Simulation summary

GaIn4As3Bi2 [R3m] was studied in r²SCAN, where its computed E_gap equals 0.00 eV.
Sr4SnP [P4/mmm] was studied in LDA, where its V/N equals 34.5 Å^3/atom.
1T-TiTe2 [P-3m1, No. 164] was studied in r2SCAN+D3(BJ), where its cell parameter a equals 3.781 angstrom, its lattice constant c equals 6.538 angstrom, its mass density equals 6.218 g/cm³, its mean nearest-neighbour distance equals 2.760 angstrom, its minimum distance from Te to its nearest neighbors equals 2.760 angstrom and its longest Te bond length in the first coordination shell equals 2.760 angstrom. In the lab, it shows a = 3.757 Å (CdI2 type) and a density of 6.24 g/cm³.
Mg2CdO3 [Pmmm, No. 47] was studied in GGA-PBEsol (remark: without LO-TO splitting), where its highest optical phonon frequency at Γ equals 583 cm⁻¹.
MgZn5S4Se2 [P3m1, No. 156] was studied in HSE06, where its computed E_gap equals 2.78 eV.
Y6O [P-31m, No. 162] was studied in MVS, where its density of electronic states g(E) within roughly 0.2 eV on either side of the Fermi level equals 1.331 states/eV per atom.
Within rVV10, Sn3PbF4Br4 [Cm] is found to have an electron band mass of 0.32 m₀.
Within HISS, D03 Fe3Ga [Fm-3m, No. 225] (at a pressure of 4 GPa) is found to have a computed E_gap of 0.00 eV.
Within r2SCAN+D3(BJ)-ATM, Cu2CdSiS2Te2 [C2, No. 5] (remark: doubtful) is found to have an ε_s of 11.2.
Within non-SCC DFTB (tight binding), α-quartz SiO2 ([1-100], [0001] shear strain component = +2.25%) is found to have a softest optical mode frequency at q = 0 (negative if unstable) of 107.6 cm⁻¹.
Ti4C2GeCd [P-6m2, No. 187] was studied in LDA, where its density of electronic states g(E) within roughly 0.2 eV on either side of the Fermi level equals 0.465 states/eV per atom.
Within SCAN, ordered AlP0.5Sb0.5 [P3m1, No. 156] (at a pressure of 1 GPa) is found to have a V/N of 24.3 Å^3/atom.